First-principles data

Hf2SiS6 [P-31m] by HSE06+D3(BJ) → calculated VBM–CBM gap 1.10 eV
Rb2ThPbSeS3 [Pm] by DFT-HSE06 (remark: doubtful) → hole eff. mass (directional harmonic avg.) 0.591 m_e
BaSrW2O8 [I-4] by optPBE-vdW → calculated VBM–CBM gap 4.38 eV
SnGe3Si6 [I-4m2], -1% axial strain in the [110] direction by DFT-r2SCAN → atomic volume 22.1 Å^3/atom
Mg2PN3 [Cmc2_1] by vdW-DF-cx (remark: doubtful: it includes the strain energy of another functional's geometry) → enthalpy of formation -1.17 eV per atom
wurtzite ZnO [P6_3mc], -1% axial strain in the [11-20] direction by DFT-HSE06 → calculated VBM–CBM gap 2.50 eV; vs measured: unstrained ZnO (P63mc): band gap 3.3 eV (298 K)
CaZn2 [Imma] by r²SCAN+D3(BJ) → D(E) averaged from about 0.2 eV below to about 0.2 eV above E_F 0.473 states/eV per atom
Li5PO [P4/mmm] by MACE-MPA-0 (machine-learned potential) → lowest zone-centre optic mode frequency (negative when imaginary) 172.1 cm⁻¹
NbSiSb [P4/nmm] by DFT-PBEsol → B_0 147 GPa
SnSi5 [Imm2], -1.5% axial strain in the [001] direction by DFT-PBEsol → elastic strain energy 1.604 meV atom⁻¹, axial stress under uniaxial loading (tensile positive) -1.500 GPa
TiSn [I4/mmm] by HISS → atomic volume 21.0 Å^3/atom
BaSiF6 [Fm-3m], +1.5% biaxial strain in the (001) plane by DFT-PBEsol → static dielectric constant 5.2
AgHgBi2As2 [Pm] by DFT-PBEsol → lowest zone-centre optic mode frequency (negative when imaginary) 40.38 cm⁻¹
SrCd2Bi2 [P-3m1] by DFT (LDA) → D(E) averaged from about 0.2 eV below to about 0.2 eV above E_F 0.057 states/eV per atom
PbZrO3 [R-3c] by LAK → calculated lowest direct bandgap 3.405 eV
InGa4AlP6 [P3m1] by DFT-PBEsol → average electron effective mass 0.18 m_e
Mg2LaHgP3 [P6_3/mmc], uniaxial [11-20] strain of +2.4%, laterally clamped by DFT-PBEsol → mean distance to the closest neighbouring atom 2.623 Å, smallest first-neighbour distance of lanthanum 2.975 Å, longest La–neighbour distance in the first coordination sphere 3.004 Å
MgScTa [I4mm] by DFT-HSE06 → atomic volume 21.0 Å^3/atom
perovskite BiInO3 [Pna2_1], +1.2% biaxial strain parallel to (001) by DFT-PBEsol → elastic strain energy 2.315 meV atom⁻¹, average in-plane stress (σ_xx + σ_yy)/2 (tensile > 0) 2.219 GPa
VPt5 [Cmmm] by rev-vdW-DF2 (remark: doubtful: it includes the strain energy of another functional's geometry) → enthalpy of formation -0.35 eV per atom
CaAg4P2 [Cmmm] by DFT-HSE06 (remark: without LO-TO splitting) → ω_max(Γ) 415 cm⁻¹
Na2PdO3 [C2/m] by DFT-r2SCAN → unit-cell edge length a 5.374 Å, b-axis lattice constant 9.308 Å, c-axis lattice parameter 5.590 Å, theoretical density 5.035 g/cm³, mean distance to the closest neighbouring atom 2.115 Å, β angle of the conventional unit cell 109.0 degrees; vs measured: Na2PdO3 (hexagonal, α-NaFeO2 type, R-3m): density 4.92 g/cm³ (X-ray density, X-ray diffraction)
Mg4Te3O [P-43m] by DFT-HSE06 (remark: without LO-TO splitting) → ω_max(Γ) 390 cm⁻¹
MgSeO4 [Pmn2_1] by PET-OMat-S (machine-learned potential) → B_0 63 GPa
chalcopyrite AgGaTe2 by PET-MAD-S 1.6 (machine-learned potential) (remark: without LO-TO splitting) → ω_max(Γ) 194 cm⁻¹
AlSnTe3 [P-31m], +1% biaxial strain parallel to (0001) by DFT (LDA) (remark: without LO-TO splitting) → ω_max(Γ) 274 cm⁻¹
Ti4WCu3 [P4/mmm] by DFT-PBEsol → enthalpy of formation -0.06 eV per atom
NaSe3 [Imm2] by revTPSS → D(E) averaged from about 0.2 eV below to about 0.2 eV above E_F 0.315 states/eV per atom, mean carrier speed at the Fermi energy 4.583 10⁵ m/s
Cs4ZnP2 [R-3m], -0.8% biaxial strain in the (0001) plane by DFT-HSE06 → calculated VBM–CBM gap 1.53 eV
Fe8Ga2AlZn [P-1] by DFT-PBEsol → enthalpy of formation -0.13 eV per atom
trigonal AgC2N3 [P3121] by r²SCAN+D4 → calculated VBM–CBM gap 3.59 eV
HfPbGe2O8 [C2/m], on the lattice of HfSnGe2O8 by DFT-HSE06 → calculated lowest direct bandgap 3.118 eV